La₁₃Rh₄Sb₉Se₄ (R3) | DFT (PBEsol) | mass density 6.92 g cm⁻³ | DOS(EF) 0.29 per eV per atom
Eu₄As₂O (I4/mmm) | r2SCAN meta-GGA | mass density 7.18 g cm⁻³ | ΔE vs. competing phases -3 meV per atom | cohesive energy per atom 4.33 eV atom⁻¹ | DOS(EF) 0.08 per eV per atom